First-principles data

RhCl(CO)/RhSi(011) (MnP-type, Si-terminated, axes b < a < c)
functional: rev-vdW-DF2
remark: some starts fell apart, so it may be short-lived
shortest interfacial Rh–Si bond, adsorbate Rh to surface Si: 2.27 angstrom
nearest-neighbor distance from adsorbate Rh to surface Rh: 2.69 angstrom
shortest interfacial Cl–Rh bond, adsorbate Cl to surface Rh: 2.66 angstrom
intra-adsorbate Rh–C bond length: 1.87 angstrom
intra-adsorbate C–O bond length: 1.16 angstrom
intra-adsorbate Rh–Cl bond length: 2.38 angstrom